Calculated properties

With r²SCAN, we obtain for a film, in (110) orientation, of MnFe₂PdNi₂ (about 7 Å thick (on the ordered crystal's own axes), with V for the outermost Mn) a magnetic moment of 1.8 μB/atom. Calculations on a (010) slab of La₂ScTiO₆ (P2₁/c, no. 14) (11.3 Å film) with HSE06 yield a magnetic moment of 0.1 μB/atom. Calculations on a film, in (010) orientation, of FeCo₅ (about 10 Å thick, with Ni for the outermost Co) with vdW-DF2 yield a magnetic moment of 1.5 μB/atom. With HSE06, we obtain for the (110) surface of SrMoF6 (Fm-3m) (9.2 Å film) a magnetic moment of 0.2 μB/atom. With r²SCAN, we obtain for the (11-20) surface of BaOsFeO6 (P312) (7.6 Å film) a magnetic moment of 0.5 μB/atom. With PBEsol, we obtain for a (100) slab of MnCo₃ (I4/mmm, no. 139) (8.6 Å film) (remark: doubtful) a magnetic moment of 1.3 μB/atom. Calculations on Ba₃Zn₂NiO₆ (C2, no. 5) with LDA yield a magnetic moment of 0.2 μB/atom. Calculations on a (100) slab of FeNbGe₂ (P4/nmm, no. 129) (5.4 Å film) with r²SCAN yield a magnetic moment of 0.6 μB/atom. With PBEsol, we obtain for CrFe₂Rh (I4/mmm, no. 139) (remark: doubtful) a magnetic moment of 0.6 μB/atom. Calculations on Mo₄ReS₉Te (Cm, no. 8) with HSE06+D3(BJ) yield a magnetic moment of 0.1 μB/atom. Calculations on BaCrS₂ (P4/nmm, no. 129) with HISS yield a magnetic moment of 1.0 μB/atom. Calculations on Fe₃PbGe₂ (P6/mmm, no. 191) with r²SCAN yield a magnetic moment of 1.0 μB/atom. Calculations on a (001) film of IrNiO4 (about 10 Å thick (on the ordered crystal's own axes)) with PBEsol yield a magnetic moment of 0.0 μB/atom. With r²SCAN+D3(BJ), we obtain for a (101̄0) slab of Ti₂Cu₃Al (P6₃/mmc, no. 194) (8.5 Å film) a magnetic moment of 0.5 μB/atom. With HSE06, we obtain for a (110) slab of Zr₂FeIn (P4/mmm, no. 123) (6.7 Å film) (remark: doubtful) a magnetic moment of 0.1 μB/atom. With BEEF-vdW, we obtain for Ni₈In (I4/mmm, no. 139) a magnetic moment of 0.3 μB/atom. Calculations on MnAg₇AuCu₂ (Cm, no. 8) with vdW-DF2 yield a magnetic moment of 0.4 μB/atom. With HISS, we obtain for WCo2 (Fd-3m) a magnetic moment of 1.5 μB/atom. Calculations on Mg₂RhCoSb₂ (Ibam, no. 72) with r²SCAN yield a magnetic moment of 0.2 μB/atom. Calculations on a (111) slab of CmPd₃ (Pm3̄m, no. 221) (4.7 Å film) with PBEsol (remark: not the ground state) yield a magnetic moment of 1.8 μB/atom. With rVV10, we obtain for AuCoF₆ (P1̄, no. 2) a magnetic moment of 0.5 μB/atom. With r²SCAN, we obtain for a (100) slab of MoCr₃Rh₄ (I4/mmm, no. 139) (7.5 Å film) (remark: not the ground state; doubtful: the run may have ended in a false, metastable or unconverged electronic or spin state) a magnetic moment of 1.1 μB/atom. Calculations on a film, in (001) orientation, of MnAsSe (about 8 Å thick (on the ordered crystal's own axes), with P for the outermost As) with HSE06 yield a magnetic moment of 0.9 μB/atom. Calculations on a film, in (001) orientation, of Sc₂N (about 7 Å thick, with Ti for the outermost Sc) with PBEsol yield a magnetic moment of 0.1 μB/atom.